{"formula": "amorphous WO3 with one added Mo atom", "case": "EF at midgap", "xc": "PBEsol on r²SCAN geometries", "remark": "not checked against measurements; a learned potential made the glass", "q of the most stable charge state [e]": 6}
{"formula": "germanium (Ge)", "sg": "Fd-3m", "case": "cleavage on the (100) plane, fracture between adjacent planes of atoms initially 1.42 Å apart", "xc": "r2SCAN meta-GGA", "remark": "on a k-mesh that may miss the band edges", "computed electronic band gap (cleaved without relaxation, surfaces far apart) [eV]": 0.00}
{"formula": "perovskite SrZrO3 with 1 Zn and 2 Nb both substituting for Zr per 8 formula units", "case": "lowest-energy config. found, stress = 0, SG P-1", "xc": "HSE06 on r²SCAN+rVV10 geometries", "remark": "not checked against measurements", "computed band gap Eg [eV]": 3.86}
{"formula": "α-quartz silica", "sg": "P3221", "case": "O interstitial neighboring S substituting for O, charge +1, spin 1/2, about C1 symmetry, nucleus: Si with 4 O at 1.58 to 1.69 Å, 2.82 Å from the atom with the most spin", "xc": "HSE06 hybrid DFT", "remark": "the isotropic part lacks core polarization", "²⁹Si isotropic hyperfine coupling constant [MHz]": 3.98, "²⁹Si anisotropic HFCC A_aniso (A∥ = A_iso + 2A_aniso) [MHz]": -0.96}
{"formula": "beta-Si3N4", "sg": "P63/m", "case": "C on Si's site next to a vacancy of N, on the N site with 3 Si neighbours at a mean 1.74 Å, net spin 1 μB at charge 0 and 0 μB at charge -1, in a metastable form at charge 0", "xc": "DD-r²SCAN", "remark": "from an extrapolated curve; such barriers missed their lab check, and real ones can be far lower", "classical hole capture barrier at charge -1 from the configuration coordinate diagram [eV]": 2.49}
{"formula": "OH-terminated anatase TiO2(001) (4.7 terminal OH nm⁻²)", "case": "C atom (bonded to H and 2 C; one of 3 alike) of intact adsorbed pyridine, 0.78 nm⁻² coverage", "xc": "r²SCAN ΔSCF on r²SCAN+rVV10 geometries", "remark": "the real surface's full reconstruction is left out", "binding energy Eb of the carbon 1s level with respect to the vacuum level of the surface without adsorbates (calibrated to one measured line) [eV]": 290.65}
{"formula": "the reaction CH2NH2* → CH2NH* + H* on Ni/Si-terminated NiSi(010) (axes b < a < c)", "xc": "harmonic transition-state theory on rev-vdW-DF2", "remark": "this method missed its lab check on barriers", "log10 of the forward rate constant in s⁻¹ at 200 °C": 5.5, "log10 of the forward rate constant in s⁻¹ at 300 °C": 6.8, "log10 of the forward rate constant in s⁻¹ at 400 °C": 7.8, "log10 of the reverse reaction rate per site in s⁻¹ at unit coverages and 300 °C": 4.1}
{"formula": "surface reaction BH3_ads → BH2_ads + H_ads on Ir(111) with 21.3 × 10¹⁴ cm⁻² of preadsorbed B", "case": "in-plane cell area 1.03 nm²", "xc": "harmonic transition-state theory on optB88-vdW//rev-vdW-DF2", "remark": "the same calculation in rev-vdW-DF2 missed its lab check on clean surfaces' barriers; the surface itself rearranges; the layer rearranges into a higher form than its reference, and a lower one may exist; the search may have missed a lower arrangement of the layer", "log10 of the forward rate constant in s⁻¹ at 200 °C": 10.6, "log10 of the forward rate constant in s⁻¹ at 300 °C": 11.1, "log10 of the forward rate constant in s⁻¹ at 400 °C": 11.5, "log10 of the reverse reaction rate per site in s⁻¹ at unit coverages and 300 °C": 3.0, "base-10 logarithm of the reactive sticking coefficient at 300 °C": 0.0}
{"formula": "splitting of Si(CH3)(OH)2–OSiH3 (a cluster mimicking low-k organosilica) at the Si–O bond by HF2⁻ under aqueous conditions", "case": "1 M etchant, 6 more waters treated explicitly, associative channel", "xc": "ωB97M-V/SMD//B3LYP-D4", "remark": "this method missed its lab check; the change with temperature is unreliable", "ΔG‡ at 80 °C (maximum rise in G from the reactants or any prior minimum) [kJ mol⁻¹]": 76.6, "log10 of the Eyring rate constant per bond (s⁻¹) at 80 °C and 1 M etchant": 1.5}
{"formula": "m-zirconia", "case": "interstitial F atom neighboring Si substituting for Zr, charge -1, C1 symmetry, local vibrational mode: the 3rd highest of 4", "xc": "PBEsol at r²SCAN's lattice", "remark": "its lab check passed, but had no case like this", "harm. freq. [1/cm]": 937}
{"formula": "gaseous gallium monochloride (GaCl)", "case": "Cl atom (bonded to Ga), isolated-molecule calculation", "xc": "all-electron r²SCAN ΔSCF on r²SCAN+rVV10 geometries", "remark": "its lab check passed, but lacked some of these elements", "Cl 2p3/2 binding energy minus that of Cl bonded to H in gaseous HCl [eV]": -2.38}
{"formula": "polar orthorhombic hafnium oxide", "sg": "Pca21", "case": "F substituting for O neighboring C substituting for O, charge +2, spin 1/2, on the O site with 3 Hf at a mean 2.10 Å and the O site with 3 Hf at a mean 2.10 Å, about C1 symmetry, nucleus: Hf with 7 O at 2.04 to 2.21 Å and 1 C at 2.85 Å, 2.85 Å from the atom with the most spin", "xc": "DD-PBE0 on HSE06 geometries", "remark": "the electron may be partly the host's own; the isotropic part lacks core polarization", "isotropic hyperfine coupling constant of ¹⁷⁷Hf [MHz]": 7.32, "¹⁷⁷Hf dipolar HFC A_dip (A∥ = A_iso + 2A_dip) [MHz]": 1.19}
{"formula": "bare (111)-oriented aluminum surface", "case": "C atom (in CO; bonded to O, and to Al of the surface) of the adsorbed product of the step W(CO)6 → W(CO)5* + CO*, 0.91 nm⁻² coverage", "xc": "r²SCAN ΔSCF on r²SCAN+rVV10 geometries", "remark": "its lab check passed, but had no case like this; the product may have lower forms", "C 1s binding energy (referenced to the Fermi level, calibrated to one measured line) [eV]": 285.85}
{"formula": "atomic I adsorbed on Si-terminated CoSi2(111) precovered with 1.8 PF3 per nm²", "case": "1.12 nm² cell", "xc": "RPBE//rev-vdW-DF2", "remark": "the same calculation in rev-vdW-DF2 missed its lab check on clean surfaces", "adsorption energy E_ads (negative = bound) [eV]": -1.87, "change in adsorbate binding energy from the clean surface (positive = weakened, negative = strengthened) [eV]": 0.10}
{"formula": "gallium nitride (GaN)", "case": "F substituting for N neighboring Ca substituting for Ga, charge 0, spin 1/2, about C1 symmetry, nucleus: Ga with 4 N at 1.93 to 1.95 Å, 3.12 Å from the atom with the most spin", "xc": "DD-PBE0 on HSE06 geometries", "remark": "this charge is never the stable one; the isotropic part lacks core polarization", "⁶⁹Ga isotropic hyperfine coupling [MHz]": 93.1, "anisotropic part (A∥ − a_iso)/2 of the ⁶⁹Ga hyperfine interaction [MHz]": 4.13}
{"formula": "bare W(110)", "case": "reaction Ni(CO)4 → Ni(CO)3* + CO* (dissociative adsorption), 1.13 nm² cell", "xc": "r²SCAN+rVV10", "difference in zero-point energy between the transition state and the adsorbed state [eV]": -0.01, "ZPE(TS) − ZPE(separated reactants) [eV]": -0.05, "zero-point energy correction to the adsorption energy before reaction [eV]": -0.04, "change in the product's energy relative to the separated reactants on including ZPE [eV]": -0.06}
{"formula": "F_O in amorphous In-Ga-Zn-O (In:Ga:Zn = 1:3:6)", "case": "O site, d(O–Ga) = 1.87, 1.95 Å and d(O–Zn) = 1.99, 2.33 Å in the pristine structure", "xc": "HISS", "remark": "a learned potential made the glass; not checked against measurements; one site in one model", "Fermi level, counted upwards from the conduction band minimum, at which the ion takes two electrons and parts into a neutral O vacancy and a distant ion (charge +1) [eV]": 0.12}
{"formula": "unpassivated (010) face of β-Ga2O3", "case": "ordered monolayer of the sulfonic acid C18H38O3S (R-SO3H → RSO3* + H*, R = octadecyl, H* on a surface anion), coverage 4.37 molecules nm⁻², 3 per surface cell", "xc": "BEEF-vdW on rev-vdW-DF2 geometries", "remark": "this kind of calculation missed its lab check; such changes were mostly too negative", "work function shift relative to the uncoated surface, from the vacuum potential step in the absence of band bending [eV]": -1.13}
{"formula": "non-crystalline In–Ga–Zn oxide with [In]:[Ga]:[Zn] = 3:1:2", "case": "O atom (bonded to 1 In and 2 Ga; 2.78 Å from the defect) at interstitial H (charge +1; as a hydroxyl; nearest metals Zn at 2.4 Å, Zn at 2.5 Å, Zn at 2.7 Å, Zn at 2.8 Å and Ga at 3.1 Å)", "xc": "r2SCAN meta-GGA", "remark": "not checked against measurements; a learned potential made the glass; without the cell's charged background, about 0.2 eV higher per unit of positive charge; with the core hole its sign may differ", "O 1s XPS binding energy shift (initial-state approximation) referenced to the mean of all O sites in the defect-free film [eV]": 0.23, "O 1s BE shift (initial state only, same atom, defective minus pristine) [eV]": 0.12}
{"formula": "clean (100) surface of TiN", "case": "surface Ti atom (bonded to 5 N, and to Si of the adsorbate; 0.1 Å below the adsorbate-free surface's top heavy atom) beside intact adsorbed SiI4, 0.86 nm⁻² coverage", "xc": "r²SCAN on r²SCAN+rVV10 geometries", "remark": "partly dissociated, with a bond stretched by over 18%; at best metastable, as a reacted form is lower", "ground-state q_Bader(Ti) [e]": 1.77, "net Bader charge of the core-ionized titanium atom, core-hole charge included [e]": 1.40}
{"formula": "surface-hydroxylated (0001) α-Al2O3 (areal density of bridging OH = 15.3 nm⁻²)", "case": "W atom (in F4W; bonded to 4 F, and to 3 O of the surface) of the adsorbed product of the step O-H* + O-WF5* → (O)2WF4* + HF (earlier: WF6 binds at O-H and loses F as HF), 0.73 nm⁻² coverage", "xc": "PBEsol ΔSCF on r²SCAN+rVV10 geometries", "remark": "its lab check passed, but had no case like this; its calibration, in a metal, may not carry over; the product may have lower forms; less sure, as electrons probably drifted into a level that the hole pulls down; functionals disagree widely; less sure for a transition metal in a compound", "binding energy Eb of the tungsten 4f7/2 level with respect to the vacuum level of the surface without adsorbates (calibrated to one measured line) [eV]": 40.15}
{"formula": "Hf grain-boundary diffusion in fcc Cu along the Σ5 (310)[001] symmetric tilt boundary", "xc": "r2SCAN meta-GGA", "remark": "this method missed its lab check; may depend on the cell's width", "Q = E_f + Em along [001] (E_f = 0 if no defect must form) [eV]": 2.02, "Q = E_f + Em along [1-30] (E_f = 0 if no defect must form) [eV]": 2.21, "activation energy in the easiest direction minus the bulk value [eV]": 0.37, "difference between grain-boundary and bulk activation energies plus segregation energy (lowest-barrier direction) [eV]": -1.14}
{"formula": "the reaction Rh(EtCp)(CO)2* → Rh(EtCp)(CO)* + CO* on Rh(111) precovered with 10.2 H per nm²", "case": "1.57 nm² cell", "xc": "harmonic transition-state theory on RPBE//rev-vdW-DF2", "remark": "may be too fast, as any rise to the separated fragments isn't counted", "log10 of the forward rate constant in s⁻¹ at 200 °C": 12.2, "log10 of the forward rate constant in s⁻¹ at 300 °C": 12.4, "log10 of the forward rate constant in s⁻¹ at 400 °C": 12.5, "log10 of the unblocked reaction probability per gas-surface encounter at 300 °C (no blocking by the layer)": 0.0}
{"formula": "MgZn7Se8", "sg": "F-43m", "case": "Au on Mg's site, an ordered alloy", "xc": "DD-RSH-CAM", "remark": "this method missed its lab check on levels", "PL band width W(300 K) for electron capture by the 0 state [eV]": 0.27}